First-principles data

According to r2SCAN+rVV10, TlTbSe2 (R-3m) has a conduction-band density-of-states effective mass of 3.4 mₑ, a CB effective density of states at room temperature of 1.6e+20 per cm³, an energy distance from the lowest conduction band to the next of 0.12 eV, a hole effective mass of 0.28 mₑ, a m_h* (DOS) of 0.30 mₑ and a N_V (300 K) of 4.2e+18 per cm³.

According to r2SCAN+U+rVV10, triclinic C2H7K2NO13V2 (P-1, No. 2) has a conduction-band density-of-states effective mass of 16 mₑ, a CB effective density of states at room temperature of 1.6e+21 per cm³, an energy distance from the lowest conduction band to the next of 0.04 eV, a m_h* (DOS) of 23 mₑ, a N_V (300 K) of 2.8e+21 per cm³ and a splitting of the top two valence bands of 0.00 eV.

At the r2SCAN level, triclinic Zr4O5N2 (P1, No. 1) shows a conduction-band density-of-states effective mass of 0.97 mₑ, a CB effective density of states at room temperature of 2.4e+19 per cm³, an energy distance from the lowest conduction band to the next of 0.16 eV, a hole effective mass of 1.2 mₑ, a m_h* (DOS) of 1.4 mₑ and a N_V (300 K) of 4e+19 per cm³.

According to r2SCAN+rVV10, rhombohedral SnCa3Br8 (R-3m, No. 166) has a conduction-band density-of-states effective mass of 0.68 mₑ, a CB effective density of states at room temperature of 1.4e+19 per cm³, an energy distance from the lowest conduction band to the next of 1.31 eV, a hole effective mass of 3.0 mₑ, a m_h* (DOS) of 8.6 mₑ and a N_V (300 K) of 6.3e+20 per cm³.